Calculated properties

r2SCAN predicts that KIBr2 (R-3m) has a CBM effective mass of 0.72 m_0.
HISS gives orthorhombic HNSr (Cmcm) a CBM effective mass of 0.36 m_0.
r²SCAN+rVV10 predicts that trigonal Cu$_2$InLaO$_4$ (P$\bar{3}$m1) has a CBM effective mass of 0.48 m_0.
rVV10 gives triclinic ordered Sn$_{1.5}$Ge$_{1.5}$Cl$_8$ (P1) (remark: doubtful) a CBM effective mass of 3.53 m_0.
PBEsol predicts that orthorhombic ordered InTe$_{0.5}$S$_{0.5}$ (Pmn2$_1$) (remark: doubtful: the k-points may have missed a band edge, or a crossing of bands) has a CBM effective mass of 0.24 m_0.
r2SCAN gives monoclinic Ba$_3$BrFN$_2$Sr (Pm) (remark: doubtful) a CBM effective mass of 0.83 m_0.
HSE06 gives tetragonal GaGeScTe$_4$ (I$\bar{4}$) a CBM effective mass of 0.63 m_0.
SCAN gives rhombohedral ordered PbHf$_{0.5}$Zr$_{0.5}$O$_3$ (R$\bar{3}$) a CBM effective mass of 0.39 m_0.